Within DFT (PBEsol), the (11-20) surface of K2Be2AsP in P-6m2 (5.7 Å film) is found to have a mean distance to the nearest neighbour of 2.419 Å, a distance between the film's outermost nuclei of 4.615 Å and a shortest distance between two atoms of 1.979 Å.

Within DFT (PBEsol), a (100) slab of ordered Ge₀.₅Si₀.₅O₂ in Cmmm, orthorhombic (9.1 Å thick layer) is found to have a mean distance to the nearest neighbour of 1.772 Å, a distance between the film's outermost nuclei of 8.579 Å and a shortest distance between two atoms of 1.696 Å.

Within DFT (PBEsol), a (112̄0) slab of PtSeTe in P3m1, trigonal (5.9 Å thick layer) is found to have a mean distance to the nearest neighbour of 2.510 Å, a distance between the film's outermost nuclei of 3.730 Å and a shortest distance between two atoms of 2.426 Å.

A (110) slab of chalcopyrite copper gallium selenide (8.1 Å thick layer) was studied in DFT (PBE), where its mean distance to the nearest neighbour equals 2.394 Å, its distance between the film's outermost nuclei equals 6.742 Å and its shortest distance between two atoms equals 2.343 Å.

Within DFT (PBEsol), the (11-20) surface of In2Ga3P5 in R3m (7.9 Å film) is found to have a mean distance to the nearest neighbour of 2.387 Å, a distance between the film's outermost nuclei of 6.880 Å and a shortest distance between two atoms of 2.317 Å.

Within DFT (PBEsol), a (112̄0) slab of CaCdZnSb₂ in P3m1, trigonal (9.1 Å thick layer) is found to have a mean distance to the nearest neighbour of 2.807 Å, a distance between the film's outermost nuclei of 7.565 Å and a shortest distance between two atoms of 2.688 Å.

Within DFT (PBE), the (100) surface of Nb2CN in Imm2 (6.0 Å film) is found to have a mean distance to the nearest neighbour of 2.115 Å, a distance between the film's outermost nuclei of 4.271 Å and a shortest distance between two atoms of 2.026 Å.

Within DFT (PBE), a (101̄0) slab of ordered Mg₀.₅Zn₀.₅Se in P6₃mc, hexagonal (7.2 Å thick layer) is found to have a mean distance to the nearest neighbour of 2.438 Å, a distance between the film's outermost nuclei of 6.612 Å and a shortest distance between two atoms of 2.411 Å.

A (110) slab of Cu₄OS in P4̄3m, cubic (6.4 Å thick layer) was studied in DFT (PBEsol), where its mean distance to the nearest neighbour equals 1.923 Å, its distance between the film's outermost nuclei equals 4.296 Å and its shortest distance between two atoms equals 1.870 Å.

A (110) slab of alpha-lithia (14.7 Å thick layer) was studied in DFT (PBE), where its mean distance to the nearest neighbour equals 1.975 Å, its distance between the film's outermost nuclei equals 13.05 Å and its shortest distance between two atoms equals 1.927 Å.

A (112̄0) slab of NiFe in P6̄m2, hexagonal (6.2 Å thick layer) was studied in DFT (PBEsol), where its mean distance to the nearest neighbour equals 2.405 Å, its distance between the film's outermost nuclei equals 4.894 Å and its shortest distance between two atoms equals 2.394 Å.

Within DFT (PBEsol), a (100) slab of TiMn₂Sn in Ama2, orthorhombic (4.4 Å thick layer) (remark: doubtful) is found to have a mean distance to the nearest neighbour of 2.501 Å, a distance between the film's outermost nuclei of 3.021 Å and a shortest distance between two atoms of 2.428 Å.

Within DFT (PBE), a (110) slab of PbBi in P4/mmm, tetragonal (12.5 Å thick layer) is found to have a mean distance to the nearest neighbour of 3.426 Å, a distance between the film's outermost nuclei of 9.898 Å and a shortest distance between two atoms of 3.327 Å.

Within DFT (PBE), a (100) slab of Y₂Sc₂InN₅ in C2/m, monoclinic (19.2 Å thick layer) is found to have a mean distance to the nearest neighbour of 2.234 Å, a distance between the film's outermost nuclei of 17.83 Å and a shortest distance between two atoms of 2.016 Å.

A nanosheet of TaSnSe₄ in P2/m, monoclinic (2 layers thick) was studied in PBE+D3(BJ), where its mean distance to the nearest neighbour equals 2.609 Å, its height between the outermost atoms equals 9.105 Å and its mean spacing of the layers equals 5.939 Å.

The (010) surface of demicheleite-(I) (BiSI) in Pnma (4.2 Å film) was studied in DFT (r2SCAN), where its mean distance to the nearest neighbour equals 2.730 Å, its distance between the film's outermost nuclei equals 3.372 Å and its shortest distance between two atoms equals 2.527 Å.